Simulation summary

Calculations on V2SiO5 in I41/amd (-4.5% uniaxial strain along [001]) with DFT (r2SCAN) yield an average strain perpendicular to the loading direction of 1.167 %. With LAK, we obtain for ReAlSi in P4/nmm a calculated Eg (direct) of 1.348 eV.